Calculated properties

At the rev-vdW-DF2//r²SCAN+rVV10 level, the reaction SiH3CH3(g) → SiH3* + CH3* (dissociative adsorption; SiH3 goes to the Sn atom and CH3 to the Ge atom) at neighbouring atoms of two dimers in one row (bare Ge and bare Sn) on otherwise H-covered Ge(001)-2×1 (2.56 nm² cell) (remark: not checked against measurements) shows an adsorption energy before reaction (negative if bound) of -0.45 eV and a reaction energy (from the separated reactants to the product) of -1.09 eV.

At the RPBE//rev-vdW-DF2 level, the reaction RuCl2(CO)3* + AlCl2* → RuCl(CO)3* + AlCl3* on the Al/Ru-terminated RuAl(110) surface (remark: this method puts whole depositions too far uphill) shows a reaction energy (each species adsorbed separately) of -0.52 eV.

According to ωB97M-V//ωB97X-D3(BJ), the gas-phase dissociation ScCl3(NMe3)⁺ (in loosely held pieces) → ScCl2(NMe3)⁺ + Cl (remark: not checked against measurements) has a dissociation energy at 0 K of 2.07 eV.

According to HSE06 ΔSCF on r²SCAN+rVV10 geometries, an O atom (in O2; bonded to O, and to Ga of the surface; accepting an H bond from N) of reacted O3 (split into H2NO (with NH2 from the slab, with no bond to the surface) and O2 (on Ga)) on GaN (10-10) face with all top gallium sites singly occupied by NH2 and all top nitrogen sites singly occupied by hydrogen (coverage 1.01 per nm²) (remark: its lab check passed, but had no case like this; other products may be lower) has a core-level O 1s binding energy (from the vacuum level of the adsorbate-free surface, calibrated to one measured line) of 536.10 eV.

According to DD-r²SCAN, a Sb substitutional on Hf in HfZrO4 [Pc, monoclinic] (net spin 1 μB at charge -2 and 0 μB at charge -3, in a metastable form at charge -3) (remark: one charge is never the lowest (negative U); the same atoms are lower as another defect; from an extrapolated curve; such barriers missed their lab check, and real ones can be far lower) has a classical capture barrier from the configuration-coordinate curves (electron capture at charge -2) of 0.09 eV and a Marcus capture barrier (electron capture at charge -2) of 0.03 eV.

According to PBEsol ΔSCF on r²SCAN+rVV10 geometries, a Cl atom (in Cl2HSi; bonded to Si; one of 2 alike) of reacted SiHCl3 (split into Cl2HSi (on As) and Cl (on Ga)) on bare (110) face of GaAs (coverage 0.74 per nm²) (remark: not checked against measurements; other products may be lower) has a core-level Cl 2p3/2 binding-energy shift (relative to Cl bonded to Si in gaseous SiHCl3) of -1.78 eV.

At the r²SCAN+rVV10 level, InGaZnO4 (amorphous, initially bare) after 2-for-1 substitution of Cl for O at 7.7 O sites per square nanometer (1.16 nm² cell) (remark: a rebuilt layer, which a real surface needn't reach; one patch of a glass that a learned potential made) shows a shift of the vacuum level from the unmodified surface (against the potential deep in the slab) of 1.84 eV.

At the r²SCAN + Landauer transport level, titanium replacing nickel at a Σ5 (210)[001] symmetrical tilt boundary in CsCl-structured NiAl (5.45 solute atoms per nm²) (remark: this method missed its lab check on pure metals' clean boundaries; the solute changed the boundary's structure; may not be converged) shows a specific resistance added to the clean boundary's of 0.236 fΩ m², a specific resistance of 1.05 fΩ m², a mean electron reflection probability of 51.7 % and a Landauer conductance per area of 0.4909 ×10¹⁵ S/m².

At the DFT (r2SCAN) level, a H–Mg defect pair (H_{i}–Mg_{Si}) in 4H-SiC [P63mc, hexagonal] (on the quasi-cubic site of Si, net spin 2 μB at charge +1 and 1 μB at charge 0, in a metastable form at charge +1) (remark: one charge would lose its carrier to a band; this method missed its lab check) shows a transition level above valence band (+1/0) of 0.00 eV and a transition level below conduction band (+1/0) of 2.61 eV.

At the DFT (r2SCAN) level, vacancy-mediated migration of Cd in Ni2Al3 [P-3m1, trigonal] (starting from Cd on Ni's site and a vacancy of Ni, whose lowest pair has Cd moved to Al's site, rich limits set by the pure elements or spontaneous vacancies, ignoring other compounds) (remark: this method missed its lab check; an upper bound; diffusion in real samples may be far faster) shows an activation energy of diffusion with equilibrium vacancies (Ni-rich) of 4.35 eV and an activation energy of diffusion with equilibrium vacancies (Al-rich) of 2.75 eV.

At the rev-vdW-DF2 level, the band of the C-H stretch of CH3 bonded to N (the lower in wavenumber of 2 such; 2 modes per cell) at the reacting site before the step SiMe3* → SiMe2* + Me* (earlier: SiMe3(NMe2) dissociates at its bond to NMe2) on clean Ir(111) (1.0 nm² cell) shows a mean length of the stretching bonds of 1.113 Å.

According to HSE06 on r²SCAN+rVV10 geometries, 2H-MoTe2 (space group P63/mmc) with Ta replacing 4.17% of the Mo atoms (5.4×10²⁰ cm⁻³) (bulk layered crystal, periodic array of neutral dopants, at the undoped r2SCAN+rVV10 lattice, no spin-orbit coupling) (remark: not checked against measurements) has a Fermi level below the valence band edge (undoped host with as many holes in rigid bands) of 0.141 eV and a density of states at the Fermi level (undoped host with as many holes in rigid bands) of 7.5e+21 per eV per cm³.

According to HSE06//r²SCAN+rVV10, Ge(111), with one H on each top Ge atom, after adsorbing 7.2 O per nm² (1.25 nm² cell) (remark: r2SCAN+rVV10 missed its lab check on level shifts) has a shift of the vacuum level from the unmodified surface (against the potential deep in the slab) of 0.61 eV.

At the PBEsol on r²SCAN geometries level, a Pt substitutional on vanadium in V2N [P-31m, trigonal] (rich limits set by the pure elements or spontaneous vacancies, ignoring other compounds) (remark: not checked against measurements) shows a solution energy (V-rich, Pt from bulk Pt) of 3.20 eV and a solution energy (N-rich, Pt from bulk Pt) of 1.52 eV.

According to DD-PBE0 on HSE06 geometries, a Ti–Mg defect pair (Ti_{Zr}–Mg_{Zr}) in monoclinic ZrO2 [P21/c, monoclinic] (charge -1, spin 1/2, about C1 symmetry, nucleus: Zr with 7 O at 2.06 to 2.26 Å, 2.26 Å from the atom with the most spin) (remark: this charge is never the stable one; the isotropic part is numerically unsure by about 3 MHz; the isotropic part lacks core polarization) has an isotropic ⁹¹Zr hyperfine coupling a of 9.63 MHz.

According to rev-vdW-DF2, the band of the Si-H stretch of SiH bonded to Ge and two Si (one mode per cell) beside the reacting site before the step PH3(g) → PH2* + H* (at two bonded surface atoms (bare Ge and bare Ge)) on otherwise hydrogen-covered silicon (110) face (1.3 nm² cell) (remark: not checked against measurements) has an infrared intensity (per cell, field normal to the surface) of 5.8 km/mol.

At the r²SCAN ΔSCF level, an O atom (of a hydroxyl; neighbours Zn at 2.01 Å (which has 4 O), Zn at 2.08 Å (4 O), Zn at 2.14 Å (5 O); H at 0.974 Å; 0.97 Å from the defect) at interstitial H (charge +1; as a hydroxyl; nearest metals Zn at 2.5 Å, Zn at 2.5 Å, Zn at 2.5 Å, Zn at 2.6 Å and Zn at 2.8 Å) in amorphous oxide with a metal composition of In:Ga:Zn = 5:1:6 (remark: a learned potential made the glass; includes a lasting rearrangement of the glass; without the cell's charged background, about 0.2 eV higher per unit of positive charge) shows a core-level O 1s binding-energy shift (relative to its element's mean in the defect-free film) of 1.89 eV.

At the r²SCAN with HSE06 band edges level, a Bi substitutional on P in GaP (in the growth that favours it most, with chemical potentials relative to the elements of -0.05 eV for Bi and -1.05 eV for P) (remark: the defect may not keep this charge in a larger cell; not checked against measurements) shows a formation energy with Fermi level at valence band top (charge +2) of 1.26 eV.

At the PBEsol on r²SCAN geometries level, the Be interstitial in Ta5N6 [P63/mcm, hexagonal] (remark: not checked against measurements) shows a solution energy (against bulk Be) of 0.98 eV.

At the DFT (r2SCAN) level, Nb migration by the interstitial mechanism in HfN [Fm-3m] shows a Bader charge of Nb (in the lowest state) of 0.62 e, a magnetic moment of Nb (in the lowest state) of 0 μB, a relaxation volume (in the lowest state) of 28.3 Å³, a shortest Nb-N distance (in the lowest state) of 2.06 Å and a shortest Nb-Hf distance (in the lowest state) of 2.25 Å.

At the r²SCAN with semicore states level, a Ga atom (bonded to 4 O at 1.81 to 1.87 Å) in amorphous oxide of Ga and Zn in the atomic ratio 1:2 (defect-free, quenched sample 3) (remark: such values missed their lab check; a learned potential made the glass) shows a quadrupole coupling C_Q of ⁷¹Ga of -15.9 MHz.

According to DFT (LDA), a parallel bilayer of GaSe sliding from AbbA BccB to AbbA CaaC stacking (at +2% biaxial strain, sites lettered from the bottom, anions in capitals) (remark: the same calculation in r2SCAN+rVV10 missed its lab check) has a width of a shear domain wall (Frenkel-Kontorova model) of 3.87 nm.

At the r²SCAN on r²SCAN+rVV10 geometries level, a surface O atom (bonded to 3 Hf, and to Zr of the adsorbate; 2.6 Å below the adsorbate-free surface's top heavy atom) beside the adsorbed product of the step O-H* + Zr(NMe2)4 → O-Zr(NMe2)3* + HNMe2 on non-crystalline HfO2 carrying 6.7 OH per nm² of surface (coverage 0.84 per nm²) (remark: one small patch, and a learned potential made the glass; the product may have lower forms) shows a Bader charge of O (ground state) of -1.36 e and a Bader charge of O (with the core hole, counting its charge) of -0.83 e.

According to r²SCAN with semicore states, an O atom (bonded to 3 Ga at 1.89 to 1.92 Å) (the lower in coupling of 2 such) in amorphous Ga-Zn oxide (Ga:Zn = 5:1) (defect-free, quenched sample 5) (remark: such values missed their lab check; a learned potential made the glass) has a quadrupole coupling C_Q of ¹⁷O of 4.44 MHz.